Calculated properties

phonons alone in PBEsol, at 300 K predicts that SrNiSn₂ [Cmcm] has an electron λ_mfp(300 K) of 6.4 nm.
hybrid DFT (HSE06) predicts that InPO₄ [I4₁/amd] has a theoretical E_gap of 5.2 eV. When InPO4 (Cmcm) is measured, the band gap is 3.8 eV.
DFT (r2SCAN) gives RaAu [Fm3̄m] a volume per atom of 40 Å3/atom.
r²SCAN+rVV10 gives PbZrS₃ [Pnma] a static dielectric constant ε0 of 27.
hybrid DFT (HSE06) predicts that Tl₂GeF₆ [P3̄m1] has a theoretical Eg (direct) of 5.95 eV.
linear response in r²SCAN gives PdAgH [R3m] a λe-ph of 0.36.
r²SCAN+rVV10 gives ZrCoSn [P6̄2m] a current spin polarization (I_maj − I_min)/(I_maj + I_min) of 0.0 %, a root-mean-square Fermi speed ⟨v_F²⟩^(1/2) of 3.17 10⁵ m/s, a minimum plasma frequency over all directions of 0.87 eV, a bulk resistivity times mean free path, ρ0λ of 50.8 10⁻¹⁶ Ω m², a product of bulk resistivity and mean free path along the most favourable axis of 20.3 10⁻¹⁶ Ω m² and a highest ρλ among the transport axes of 202.7 10⁻¹⁶ Ω m².
DFT (r2SCAN) predicts that Hf₃TiO₈ [I4̄2m] (remark: without LO-TO splitting) has a top zone-centre optical mode of 755 cm-1.